First-principles data

With PET-OMat-S+D3(BJ) (machine-learned potential), we obtain for Zn7Se5Te2 in No. 160 an isotropic shear modulus μ (Hill approximation) of 24.98 GPa, a VRH-averaged elastic modulus E of 65.39 GPa, an elastic constant C11 of 97.26 GPa, an elastic constant C12 of 39.70 GPa, an elastic constant C13 of 33.55 GPa and an elastic constant C33 of 105.2 GPa. Calculations on BaInGaTe4 in P-42m with MACE-MPA-0 (machine-learned potential) yield an isotropic shear modulus μ (Hill approximation) of 11.93 GPa, a VRH-averaged elastic modulus E of 29.15 GPa, an elastic constant C11 of 27.08 GPa, an elastic constant C12 of 10.59 GPa, an elastic constant C13 of 8.62 GPa and an elastic constant C33 of 52.29 GPa. Calculations on Mo3V4 in No. 166 with MACE-MPA-0 (machine-learned potential) yield an isotropic shear modulus μ (Hill approximation) of 65.59 GPa, a VRH-averaged elastic modulus E of 181.3 GPa, an elastic constant C11 of 329.8 GPa, an elastic constant C12 of 197.7 GPa, an elastic constant C13 of 229.5 GPa and an elastic constant C33 of 336.4 GPa. With PET-OMat-S (machine-learned potential), we obtain for ZrBa2Li2Se5 in No. 12 an isotropic shear modulus μ (Hill approximation) of 17.87 GPa, a VRH-averaged elastic modulus E of 45.46 GPa, a highest Gamma-point phonon wavenumber of the calculated cell of 382.3 1/cm, a Poisson's ratio from the Hill-averaged bulk and shear moduli of 0.272, a vL (polycrystal) of 3.465 km/s and a speed of sound (shear waves, polycrystal) of 1.938 km/s. With DFT (PBEsol), we obtain for Hg2CdS3 in No. 9 an isotropic shear modulus μ (Hill approximation) of 16.21 GPa, a VRH-averaged elastic modulus E of 44.64 GPa, a Poisson's ratio from the Hill-averaged bulk and shear moduli of 0.377, a vL (polycrystal) of 3.499 km/s, a speed of sound (shear waves, polycrystal) of 1.554 km/s and an elastic Debye temperature θD of 178.2 K. Calculations on NiLaSiN in No. 129 with SevenNet-l3i5 (machine-learned potential) yield an isotropic shear modulus μ (Hill approximation) of 41.57 GPa, a VRH-averaged elastic modulus E of 113.3 GPa, an elastic constant C11 of 171.4 GPa, an elastic constant C12 of 96.35 GPa, an elastic constant C13 of 119.2 GPa and an elastic constant C33 of 264.5 GPa. Calculations on ZnCuLa4 in No. 123 with DFT (PBEsol) yield an isotropic shear modulus μ (Hill approximation) of 21.02 GPa, a VRH-averaged elastic modulus E of 50.73 GPa, an elastic constant C11 of 69.36 GPa, an elastic constant C12 of 21.06 GPa, an elastic constant C13 of 16.85 GPa and an elastic constant C33 of 31.59 GPa. With DFT (PBEsol), we obtain for MgCaSrAsSb in No. 36 an isotropic shear modulus μ (Hill approximation) of 24.67 GPa, a VRH-averaged elastic modulus E of 61.40 GPa, a Poisson's ratio from the Hill-averaged bulk and shear moduli of 0.244, a vL (polycrystal) of 4.250 km/s and a speed of sound (shear waves, polycrystal) of 2.472 km/s. With PET-OMAD-S (machine-learned potential), we obtain for MoPtCu in P-6m2 an isotropic shear modulus μ (Hill approximation) of 92.31 GPa, a VRH-averaged elastic modulus E of 246.1 GPa, an elastic constant C11 of 398.1 GPa, an elastic constant C12 of 214.5 GPa, an elastic constant C13 of 117.5 GPa and an elastic constant C33 of 516.0 GPa. With MACE-MPA-0 (machine-learned potential), we obtain for CsVSSe2 in P-1 an isotropic shear modulus μ (Hill approximation) of 6.06 GPa, a VRH-averaged elastic modulus E of 15.52 GPa, a Poisson's ratio from the Hill-averaged bulk and shear moduli of 0.280, a vL (polycrystal) of 2.225 km/s, a speed of sound (shear waves, polycrystal) of 1.230 km/s and an elastic Debye temperature θD of 129.9 K. With BLYP, we obtain for ordered Rb1.5K0.5S in No. 115 an isotropic shear modulus μ (Hill approximation) of 7.20 GPa, a VRH-averaged elastic modulus E of 18.55 GPa, an elastic constant C11 of 23.79 GPa, an elastic constant C12 of 12.32 GPa, an elastic constant C13 of 7.70 GPa and an elastic constant C33 of 28.37 GPa. With PET-OMAD-S (machine-learned potential), we obtain for ZrSrN2 in No. 166 an isotropic shear modulus μ (Hill approximation) of 114.9 GPa, a VRH-averaged elastic modulus E of 275.8 GPa, an elastic constant C11 of 312.8 GPa, an elastic constant C12 of 83.10 GPa, an elastic constant C13 of 62.57 GPa and an elastic constant C33 of 337.5 GPa.